Calculated properties

the reaction cyclo[C(C(CH2)(CH3))CHCHC(CH2)CHCH]* + O* → cyclo[C(C(CH)(CH3))CHCHC(CH2)CHCH]* + OH* on Ru(0001)
functional: optB88-vdW//rev-vdW-DF2
remark: not checked against measurements
reaction energy for separately adsorbed reactants and products: 0.53 eV

extra Ru atom in hydrogenated amorphous silicon carbide (SiC:H) with 42% H, total cell charge 0, mean over cells of the lowest-energy site
functional: HSE06 on r2SCAN geometries
remark: not checked against measurements; the glass is a bond-switching model
formation energy with μ_Ru set to the energy of an isolated Ru atom: -4.53 eV

amorphous Ga2O3, O atom (neighbours Ga at 1.86 Å (which has 3 O), Ga at 1.93 Å (5 O), Ga at 1.95 Å (6 O); 2.8 Å from the defect) at an O vacancy holding one H (charge 0; as H on metal; the missing O was bonded to 3 Ga; nearest metals Ga at 1.7 Å, Ga at 1.8 Å, Ga at 1.9 Å, Ga at 3.3 Å and Ga at 3.3 Å)
functional: HSE06 on r2SCAN geometries
remark: a learned potential made the glass; this form is never the stable one in HSE06
s-orbital spin population in the atom's PAW sphere: 0.008 electrons
l = 1 projected spin population in the atom's PAW augmentation sphere: 0.067 electrons

3C-GaP, Au substituting for Ga, total magnetic moment 2 μB for q = 0 and 1 μB for q = -1
functional: DD-r2SCAN
remark: the spin is unsure
E(-1/0) - E_VBM: 0.63 eV
E_CBM - E(-1/0): 1.72 eV

AlNi in Pm-3m, cubic, free-standing 0.61 nm thick (110) film, 3 atomic layers thick, top surface covered by an ordered oxygen overlayer at 8.6 atoms nm⁻², T = 300 K, current ∥ [1-10]
functional: RPBE on rescaled r2SCAN geometries
remark: not checked against measurements
Sharvin conductance per unit width: 3.15 G₀/nm
ballistic Landauer conductance per cross-sectional area G/A: 0.395 ×10¹⁵ S/m²
(G_bal/A)/(G_bal/A)_bulk: 0.396
ratio of electrical conductivity to that of the bulk for a common constant relaxation time: 0.221
fraction of the adsorbate-free film's ballistic conductance along the same lattice direction: 0.449

the aqueous cleavage of the B-N bond of B(OH)2-NHBH2 (a cluster model of boron nitride) by F⁻, 3 further explicit waters, etchant at 1 mol/L, associative path
functional: ωB97M-V/SMD//B3LYP-D4
remark: this method missed its lab check; the change with temperature is unreliable
Gibbs energy of activation at 80 °C taken as the largest increase from the reactants or any preceding minimum: 125.3 kJ/mol
log10(k_Eyring/s⁻¹) per bond at 80 °C with 1 mol/L etchant: -5.7

fcc Ni, Rh on a lattice site
functional: PBEsol
remark: the same calculation in RPBE missed its lab check
one third of the trace of the isotropic elastic dipole tensor, Tr(P)/3 (positive if the defect expands the lattice): 5.8 eV

reaction Ti(CH3NCH2)(N(CH3)2)2(Cp)* → Ti(N(CH3)2)2(Cp)* + CH3NCH2* on Si-terminated C49-TiSi2(021) (axes a < c < b)
functional: harmonic transition-state theory on r2SCAN+rVV10//rev-vdW-DF2
remark: the same calculation in rev-vdW-DF2 missed its lab check on barriers
lg(k_fwd/s⁻¹) at 200 °C: 3.7
lg(k_fwd/s⁻¹) at 300 °C: 5.2
lg(k_fwd/s⁻¹) at 400 °C: 6.2
log10 of the reverse rate constant in s⁻¹ at 300 °C, per site at unit coverages: -2.8

hydroxylated w-ZnO(0001) with a bridging OH coverage of 5.6 nm⁻², surface O atom (bonded to 4 Zn; 2.1 Å below the surface's top heavy atom; one of 6 alike)
functional: r2SCAN ΔSCF on r2SCAN+rVV10 geometries
remark: the slab has an unscreened polarization field; the slab's own field lowers the top's lines by roughly 0.2 eV against the substrate's
ΔBE(O 1s) vs. the substrate peak: -0.22 eV
O 1s initial-state shift vs. the substrate line: -0.41 eV

(111)-oriented CoSi2 with a bare surface ending in the atomic planes Si, Co, Si, surface Si atom (bonded to 3 Co and 3 Si, and to Cl of the adsorbate; 0.1 Å below the adsorbate-free surface's top heavy atom; one of 3 alike) beside intact adsorbed BCl3, adsorption density 0.91 nm⁻²
functional: r2SCAN ΔSCF on r2SCAN+rVV10 geometries
remark: its lab check passed, but had no case like this; at best metastable, as a reacted form is lower
Si 2p3/2 binding energy (referenced to the Fermi level, calibrated to one measured line): 99.52 eV
ΔBE(Si 2p3/2) vs. the substrate peak: 0.13 eV
Si 2p3/2 initial-state shift vs. the substrate line: 0.29 eV
Si 2p3/2 XPS shift due to final-state effects, measured from the substrate's own peak: -0.16 eV

diamond cubic Si in Fd-3m, vacancy of Si next to a vacancy of Si, charge +1, spin 1/2, about C2h symmetry, nucleus: Si with 4 Si at 2.35 to 2.37 Å, 3.8 Å from the atom with the most spin, mean of 2 alike
functional: DD-PBE0 on HSE06 geometries
remark: the ground state is unsure; not the lowest state that a search found
∫(ρ↑ − ρ↓) dV over the atom's Voronoi cell: 0.024 electrons

β-Si3N4(0001) termination carrying 6.0 NH2 + 6.0 NH per nm², C atom (in CH3; bonded to 3 H, and to N of the surface) of reacted CH2 (turned into CH3 (with H from the slab, on N)), adsorption density 0.67 nm⁻²
functional: PBEsol ΔSCF on r2SCAN+rVV10 geometries
remark: not checked against measurements; other products may be lower
C 1s binding energy shift relative to C bonded to 4 H in gas-phase CH4: -1.04 eV

clean tungsten (110) surface, HfI4 adsorbed, simulation cell cross-section 1.13 nm²
functional: r2SCAN+rVV10
molecular E_ads, negative for exothermic adsorption: -5.53 eV

gaseous Rh(hfac)(CO)2, hfac: hexafluoroacetylacetonate
functional: PBE0-D3(BJ)
Rh-C coordination bond length, from central Rh to ligand C: 1.841 Å
Rh-O coordination bond length, from central Rh to ligand O: 2.036 Å
IAO charge on the central Rh: 0.50 e
q_Bader of the central Rh: 0.74 e

rutile TiO2 with 2 Al for Ti and 1 O vacancy in 8 formula units, lowest arrangement found, (110) film strained 50% of the way to the lattice of MoO2, space group Cm
functional: r2SCAN+rVV10
remark: not checked against measurements
effective number of neighbours coordinating titanium: 5.4
maximum displacement of titanium atoms from their ideal sites: 0.43 Å
maximum displacement of oxygen atoms from their ideal sites: 0.29 Å

polar orthorhombic (Pca21) ZrO2 with In on 6.25% of the cation sites and compensating vacancies on 1.56% of the O sites, stress-free, one quasi-random Zr30In2O63 cell, uniform polarization reversal through the tetragonal structure
functional: r2SCAN+rVV10
mean anion–cation relative displacement: 0.542 Å
effective charge of an anion over its travel: -1.97 e

N_O defect in amorphous InGaZnO4 with a low mass density of 4.75 g cm⁻³, threefold O site in the pristine host, with Ga at 1.81 Å and In at 2.05 and 2.21 Å
functional: HISS
remark: a learned potential made the glass; not checked against measurements, and a related check on crystals missed; one site in one model; may include the glass's own relaxation
E_CBM - E(-1/+1): 1.55 eV
E(-1/+1) - E_VBM: 2.09 eV

clean copper (111) surface, RuO4 adsorbed on a full inhibitor layer of ethanethiol (bound by EtSH → C2H5S* + ½ H2; 6.1 per nm²), simulation cell cross-section 1.48 nm²
functional: r2SCAN+rVV10
remark: not checked against measurements; the adsorbed precursor is ionized, so this holds only at about one per cell
molecular E_ads, negative for exothermic adsorption: -1.06 eV

a free-standing (110) film of 6 cation layers cut from tetragonal (P42/nmc) Hf0.5Zr0.5O2, indexed on a 3.6 × 3.6 × 5.2 Å cell, Hf and Zr in alternate planes, with 1 NH3 taken up on each face per 26 Å² cell
functional: PBEsol on r2SCAN+rVV10 geometries
remark: not checked against measurements; it may have no barrier to the lower form; sensitive to the arrangement of H; only metastable
unsigned vacuum potential jump ΔV_vac between opposite faces: 0.00 eV

bare RuAl(110), O atom (bonded to N, and to Ru of the surface) of intact adsorbed N2O, coverage 1.00 per nm²
functional: r2SCAN ΔSCF on r2SCAN+rVV10 geometries
remark: its lab check passed, but had no case like this; at best metastable, as a reacted form is lower
O 1s binding energy (referenced to the Fermi level, calibrated to one measured line): 530.21 eV

1,2,4-triazole adsorbed on Mo(110), with half a layer of O in threefold hollows (2×1), 0.89 intact molecules per nm²
functional: rev-vdW-DF2
d_min(N_ads-Mo_surf): 2.27 Å

non-crystalline In–Ga–Zn oxide with [In]:[Ga]:[Zn] = 2:1:3, Zn atom (bonded to 4 O; 3.77 Å from the defect) at an O vacancy (charge 0; the missing O was bonded to 2 In, 1 Ga and 1 Zn; nearest metals In at 1.9 Å, In at 2.2 Å, Ga at 2.4 Å, Zn at 3.0 Å and Zn at 3.4 Å)
functional: r2SCAN
remark: such values missed their lab check; a learned potential made the glass; includes a lasting rearrangement of the glass
⁶⁷Zn C_Q: -32.8 MHz
ηQ: 0.64

the gas-phase dissociative electron attachment e⁻ + Ti(C5Me5)(OMe)3 → Ti(OMe)3 + C5Me5⁻
functional: r2SCAN-D4//ωB97X-D3(BJ)
remark: not checked against measurements
0 K thermochemical threshold energy: 1.81 eV

CH3F on the Ni/Si-terminated NiSi(010) surface (b < a < c setting)
functional: detailed balance with unit sticking on optB88-vdW//rev-vdW-DF2
remark: the same calculation in rev-vdW-DF2 missed its lab check on binding energies
log10 k_des(200 °C) in s⁻¹: 11.8
log10 k_des(300 °C) in s⁻¹: 12.1
log10 k_des(400 °C) in s⁻¹: 12.3